DFT results

Crystal; Space group; Case; Functional; Remark; Result
inward diffusive transport of N at the mixed Ni–Si termination of NiSi(010); -; axis setting b < a < c, 1.7 N atoms nm⁻², from the most stable adsorption site to that in the 0–2.15 Å depth window; BEEF-vdW on rescaled rev-vdW-DF2 geometries; "not checked against measurements; a whole plane shifted sideways, so it may depend on the slab's size"; overall barrier (without zero-point energy) 2.12 eV
free-standing wurtzite (P6_3mc) GaN(0001) slab with 6 cation layers; -; adsorption of OH⁻ at the positive polar face and H⁺ at the opposite face, each at an areal density of 4 per 35 Å², 2×2 cell; r²SCAN+rVV10; "not checked against measurements; the relaxation didn't fully converge"; "change from the bulk in the spacing between cation layers 1 and 2 (counted from the polarization's positive face) 16.6 %; change from the bulk in the spacing between cation layers 2 and 3 (counted from the polarization's positive face) 0.0 %; change from the bulk in the spacing between cation layers 3 and 4 (counted from the polarization's positive face) 0.6 %; change from the bulk in the spacing between cation layers 4 and 5 (counted from the polarization's positive face) 0.6 %; change from the bulk in the spacing between cation layers 5 and 6 (counted from the polarization's positive face) 0.8 %"
cubic Y2O3; -; Fe_{Y}, yttrium site having 6 oxygen neighbours, mean distance 2.28 Å, excess of spin-up over spin-down worth 5 μB at charge 0 and 4 μB at charge -1; DD-r²SCAN; -; "mass-weighted displacement ΔQ between the charge states (0/-1) 1.94 amu^½ Å; largest displacement of an atom between the charge states (0/-1) 0.19 Å"
4H-SiC; P63mc; Mg on Si's site next to vanadium (V, which isn't a vacancy) on Si's site, 4H polytype, charge 0, spin 1/2, on the hexagonal site of Si and the quasi-cubic site of Si, about C1 symmetry, nucleus: C with 3 Si at 1.85 to 1.86 Å and 1 Mg at 2.16 Å, with the most spin; r²SCAN on HSE06 geometries; -; net spin on the atom (in its Voronoi cell) 0.422 electrons
glassy HfAl2O5; -; one N2 molecule; rev-vdW-DF2 on r²SCAN+rVV10 geometries; "not checked against measurements; a learned potential made the glass; for the intact gas, which may also react with the glass; in some cells the gas is partly an ion, which semilocal DFT favours, or one of the path's saddles is unconfirmed, so the barrier may be too low, or a lower path may be missing, or the gas reacts beyond the saddle"; barrier to permeation (highest point of the easiest path through the glass, relative to the free gas, median over 5 cells) 4.69 eV
Ru; P63/mmc, #194; migration of the sulfur interstitial, direction of highest diffusivity, in the (001) plane, exposed to S2 at 1 bar, treated as a dilute solid solution with no compound precipitation; r²SCAN+rVV10 + harmonic transition-state theory on rescaled r²SCAN geometries and vibrations; "not checked against measurements; the small cell strains the interstitial, raising its energy; the small cell strains the saddle, raising its energy"; "log10 of the permeability in atoms/(m s) (100 °C) -40.2; log10 of the permeability in atoms/(m s) (400 °C) -14.6; log10 of the permeability in atoms/(m s) (800 °C) -2.7"
C interstitial near the nitrided SiO2–4H-SiC(11-20) interface; -; interface 2, 0.9 Å deep in a-SiO2, charge +2 bonded to 1 N, charge -2 bonded to 1 H + 1 O + 2 Si; HISS; "one site in one model; the defect moves or rebonds away from this site; the same calculation in HSE06 missed its lab check"; transition level above valence band of 4H-SiC (0/-1) 3.18 eV
(V + N)-doped rutile TiO2 (16-f.u. cell, 1 Ti replaced with V, 1 O replaced with N); -; most stable configuration found, cell and ions fully relaxed, Cm symmetry, ideal rutile axes (a ≤ b); DFT (PBEsol); not checked against measurements; "lattice constant a 4.597 Å; lattice constant b 4.597 Å; lattice constant c 2.938 Å; volume per formula unit 31.04 Å³; largest deviation of a cell angle from 90° 0.3 degrees"
GaF3(01-12) at its fivefold site; -; ligand transfer F* + SiHCl(CH3)2 → H* + SiFCl(CH3)2, which hands H to a top Ga atom (originally bonded to 5 F), 2.01 nm² cell; transition-state theory on ωB97M-V//r²SCAN+rVV10; "r2SCAN+rVV10 missed its lab check on barriers; a lower path may exist; the products lie above the transition state"; "log10 of the rate of crossing the barrier in s⁻¹ (from the gas at 1 Torr, per free site, 150 °C) 1.6; log10 of the rate of crossing the barrier in s⁻¹ (from the gas at 1 Torr, per free site, 250 °C) 1.2; log10 of the rate of crossing the barrier in s⁻¹ (from the gas at 1 Torr, per free site, 350 °C) 1.0; log10 of the rate constant of crossing the barrier in s⁻¹ (from the adsorbed state, 150 °C) 1.8; log10 of the rate constant of crossing the barrier in s⁻¹ (from the adsorbed state, 250 °C) 3.8; log10 of the rate constant of crossing the barrier in s⁻¹ (from the adsorbed state, 350 °C) 5.1"
Ga-Zn-O in the amorphous phase (Ga:Zn at. ratio 1:5); -; "O atom (bonded to 1 Ga and 2 Zn; 3.50 Å from the defect) at an O vacancy with one H 2.3 Å away (charge -1; as H on metal; the missing O was bonded to 2 Ga and 1 Zn; the metals nearest to the vacant site are Ga at 1.6 Å, Ga at 1.8 Å, Zn at 2.5 Å, Zn at 2.9 Å and Zn at 3.3 Å)"; r2SCAN meta-GGA; "not checked against measurements; a learned potential made the glass; metals trap two of the electrons, and in HSE06 such forms are almost never as stable as charge +1; without the cell's charged background, about 0.2 eV higher per unit of positive charge; with the core hole its sign may differ"; "initial-state O 1s binding-energy shift (relative to its element's mean in the defect-free film) 0.18 eV; initial-state O 1s binding-energy shift (relative to the same atom without the defect) 0.35 eV"
magnesium oxide MgO; -; Re_{Mg}, M_tot = 2 μ_B at q = +3, M_tot = 3 μ_B at q = +2; DD-r²SCAN; such values missed their lab check; "relaxation energy (charge +3, from the geometry of charge +2) 1.26 eV; Huang Rhys factor (charge +3, from the geometry of charge +2) 15; effective phonon energy (charge +3, along the +3/+2 configuration coordinate) 81 meV; relaxation energy (charge +2, from the geometry of charge +3) 1.29 eV; Huang Rhys factor (charge +2, from the geometry of charge +3) 16; effective phonon energy (charge +2, along the +3/+2 configuration coordinate) 78 meV"
non-crystalline In2O3; -; "O atom (bonded to 4 In; 3.18 Å from the defect) at interstitial H (charge -1; as a hydroxyl; nearest metals In at 2.3 Å, In at 2.7 Å, In at 2.7 Å, In at 2.8 Å and In at 3.1 Å)"; r2SCAN meta-GGA; "not checked against measurements; a learned potential made the glass; it may ionize in a larger cell; metals trap two of the electrons, and in HSE06 such forms are almost never as stable as charge +1; includes a lasting rearrangement of the glass; without the cell's charged background, about 0.2 eV higher per unit of positive charge; with the core hole its sign may differ"; "initial-state O 1s binding-energy shift (relative to its element's mean in the defect-free film) -0.22 eV; initial-state O 1s binding-energy shift (relative to the same atom without the defect) -0.03 eV"
aqueous reaction of the OH⁻ ion with Hf(OSiH3)2(OH)–OSiH3 (a molecular model of hafnium silicate) to cleave the Hf–O linkage; -; 3 extra explicit H2O, [etchant] = 1 M, hydrolysis pathway; ωB97M-V/C-PCM//B3LYP-D4; "this method missed its lab check; the change with temperature is unreliable; the metal has fewer neighbors than in many solids, so may react far more easily than its film; the metal may hold too few waters; ωB97M-V's barriers on metals are below measured ones; forms with a further bridge, which can be much lower, were left out"; log10 of the Eyring rate per bond in s⁻¹ (80 °C, 1 mol/L of etchant) 2.3
amorphous HfO2 with 6.7 F atoms/nm²; -; "C atom (bonded to 3 H and C; 0.6 Å above the adsorbate-free surface's top heavy atom; one of 2 alike) of intact adsorbed AlEt3, surface coverage 0.84 nm⁻²"; r²SCAN+rVV10; "one small patch, and a learned potential made the glass; the surface is metastable, as it has a lower form"; "bond length C-H 1.09 Å; bond length C-C 1.54 Å"
O atom in an interstitial position near the boundary between monoclinic HfO2(001) and amorphous SiO2; -; 2.1 Å into the monoclinic HfO2 from interface 1, bonded to 1 O at charge +2, bonded to 1 Hf + 2 Si at charge -2, Fermi level at the VBM of monoclinic HfO2, against O2 molecules; HSE06 hybrid DFT; "one site in one model; its depth differs with its charge; not checked against measurements"; formation energy (charge +1) -0.52 eV
anatase TiO2(101), bare; -; reaction SiH3(NiPr2) → SiH3* + NiPr2* (dissociative adsorption), in-plane supercell area of 1.16 nm²; r²SCAN+rVV10; -; "Si-O distance at the transition state (a bond that the reaction forms) 1.75 Å; N-Ti distance at the transition state (a bond that the reaction forms) 2.25 Å; Si-N distance at the transition state (a bond that the reaction breaks) 2.08 Å"
reduced-density amorphous InGaZnO4 (ρ = 4.75 g cm⁻³); -; "In atom (neighbours O at 2.07, 2.11, 2.11, 2.18 and 2.27 Å; nearest metal Zn at 3.28 Å; 3.51 Å from the defect) at an O vacancy holding one H (charge 0; as H on metal; the missing O was bonded to 1 In and 3 Zn; nearest metals Zn at 1.8 Å, Zn at 1.9 Å, In at 2.1 Å, Zn at 2.3 Å and Zn at 3.4 Å)"; HSE06 on r²SCAN geometries; "a learned potential made the glass; this form is never the stable one in HSE06"; "net s spin on the atom (in its PAW sphere) 0.001 electrons; net p spin on the atom (in its PAW sphere) 0.000 electrons; net d spin on the atom (in its PAW sphere) 0.000 electrons"
bond-breaking step HCOOH* → HCO* + OH* on Mo(110) with a pre-adsorbed (Cp) layer of 2.3 nm⁻²; -; in-plane cell area 1.75 nm²; rev-vdW-DF2; "this method missed its lab check on clean surfaces' barriers; the clean surface's cell may differ in width"; energy of the transition state less that on the clean surface, both relative to the gas -0.04 eV
zircon (ZrSiO4); -; N_{O}, charge +3, spin 1, about C1 symmetry, nucleus: O with 1 Si at 1.63 Å and 2 Zr at 2.12 to 2.27 Å, 2.91 Å from the atom with the most spin; HSE06 hybrid DFT; "this charge is never the stable one; a lower, rearranged state exists"; "principal ¹⁷O hyperfine value (smallest in size) -0.60 MHz; principal ¹⁷O hyperfine value (middle in size) -0.75 MHz; principal ¹⁷O hyperfine value (largest in size) -3.81 MHz; core-polarization part of the isotropic ¹⁷O hyperfine coupling 0.61 MHz"
Ir(CH2CHCHCH2)Cp adsorbed on Ir(111) precovered with 5.6 CO per nm²; -; 1.61 nm² cell; rev-vdW-DF2; -; "shortest bond from adsorbate C to surface Ir 2.28 Å; longest Ir-C bond length within the adsorbate 2.33 Å; longest C-C bond length within the adsorbate 1.48 Å"
the reaction Rh(acac)3* → Rh(CH3C(O)CHC(CH2)O)(acac)2* + H* on Rh(111) precovered with 11.4 Al per nm²; -; 1.57 nm² cell, acac: acetylacetonate; RPBE//rev-vdW-DF2; "the surface itself rearranges; the layer has a lower arrangement that the search missed; the search may have missed a lower arrangement of the layer"; activation barrier from the adsorbed reactant 0.93 eV
dimethylamine on bare TaC (100); -; undissociated, 0.78 molecules/nm²; r²SCAN+rVV10; -; "shortest bond from adsorbate N to surface Ta 2.39 Å; largest change in C-N bond length on adsorption 0.022 Å"
In-Ga-O in the amorphous phase (In:Ga at. ratio 1:1); -; O atom (bonded to 4 In at 2.11 to 2.37 Å), quenched sample no. 6, free of defects; HSE06 on r²SCAN geometries; "such values missed their lab check; a learned potential made the glass"; quadrupole coupling C_Q of ¹⁷O -2.09 MHz
amorphous Ga-Zn oxide (Ga:Zn = 1:2); -; "Zn atom (bonded to 4 O; to 5 O without the defect; 2.73 Å from the defect) at an O vacancy (charge +2; the missing O was bonded to 4 Zn; nearest metals Zn at 2.4 Å, Zn at 2.5 Å, Zn at 2.7 Å, Zn at 2.8 Å and Zn at 3.2 Å)"; r2SCAN meta-GGA; "such values missed their lab check; a learned potential made the glass; the sign means little, as η is near 1"; "quadrupole coupling C_Q of ⁶⁷Zn 25.8 MHz; field-gradient asymmetry η 0.91"